Q: What does r²SCAN+rVV10 give for a non-defective Si–O bond near the interface of amorphous SiO2 on the β-Ga2O3(-201) surface (1.7 Å into the amorphous SiO2 from interface 1, total charge 0, reaction: Si-O + HF → Si-F + H-O) (remark: one path at one site in one model; the bonds that change differ from those named; an end point may not be fully relaxed; not checked against measurements)?
A: The final-state energy on the reaction path, measured from the unreacted neutral site and isolated HF is -1.30 eV.

Q: What does r²SCAN+rVV10 give for oxygen vacancy near the Si4O5N2/Si(001) interface (0.8 Å into the amorphous Si4O5N2 from interface 1, total charge 0, reaction: among the atoms of Si-Si + HF, a step that breaks F-H and forms Si-F and Si-H) (remark: one path at one site in one model; an end point may not be fully relaxed; may include a change elsewhere in the stack; the path dips below its end; the products have a lower arrangement; not checked against measurements)?
A: The final-state energy on the reaction path, measured from the unreacted neutral site and isolated HF is -2.79 eV.